Simulation summary

Compound, Space group, System, Method, Remark, Result
Mo (molybdenum), "Im-3m, #229", "complex of off-centre F_Mo with one N interstitial, 108-site supercell, F–N distance 2.66 Å, no shared host neighbors, F coordinated by 4 Mo and N by 5 Mo", PBEsol on rescaled r2SCAN geometries, "not checked against measurements; may include binding to the vacancy beside F; the interaction reaches far, so further shells and periodic images may matter", pair binding energy (positive when binding is favorable) 0.718 eV
one Ca atom on free-standing monolayer 1H-WSe2 with a vacancy of one W and three of its Se neighbours (cut from the upper face), -, "where it lands from above, in a periodic sheet of 77 atoms", r2SCAN+rVV10, -, "HOMO level, with the atom-side vacuum level as zero -5.02 eV; LUMO energy relative to the vacuum level on the atom's side -4.44 eV"
germanium-I, -, "S_{Ge}-In_{Ge} complex, at the measured lattice, charge 0, spin 1/2, about C3v symmetry, nucleus: In with 3 Ge at 2.56 Å and 1 S at 2.65 Å, part of the defect, 4.03 Å from the atom with the most spin", PBEsol on HSE06 geometries, the cell is far too small for this state; sensitive to the k-mesh, spin-up minus spin-down electron count in the atom's Voronoi cell 0.008 electrons
Cu3Al, Pmmn, "interstitial C next to a vacancy of Al, with the a axis shorter than b", PBEsol + defect scattering theory, "not checked against measurements; only metastable, as the same atoms are lower as a pair; another form has nearly the same energy", direction-averaged residual resistivity per atomic percent in the dilute limit 11.7 μΩ cm per at.%
an O vacancy with added H near the interface of amorphous HfO2 on monolayer MoS2, -, 1.1 Å into the amorphous HfO2 from interface 1, r2SCAN+rVV10, one site in one model; shallow levels aren't counted; the passivant doesn't stay bonded at the defect; includes a wider rearrangement of the stack, energetically favored charge state across the whole bandgap of monolayer (ML) MoS2 3 e
TiSi (titanium monosilicide), "Pnma, #62", Au_{Si} defect, PBEsol on r2SCAN geometries, not checked against measurements, heat of solution of gold (references: bulk Au and bulk Si) 1.62 eV
surface reaction HCOOH(ads) + O(ads) → HCOO(ads) + OH(ads) on Ru(0001) bearing 9.8 preadsorbed O per nm², -, supercell area of 1.02 nm², rev-vdW-DF2, this method missed its lab check on clean surfaces' barriers; the saddle is mainly another motion than the bond's breaking, "ETS − E(separately adsorbed products) 0.84 eV; ETS(covered) − ETS(clean), both relative to the gas phase 0.72 eV"
zinc blende gallium(III) arsenide, "F-43m, #216", "Sn_{Ga}-O_{As} complex, charge 0, atom: As with 3 Ga at 2.43 to 2.44 Å and 1 Sn at 2.67 Å, 2.7 Å from the defect", PBEsol ΔSCF on r2SCAN geometries, such values missed their lab check; one k-point can split like atoms by about 0.3 eV, As 3d core-electron binding energy shift (ΔCEBE) relative to the pristine lattice -0.14 eV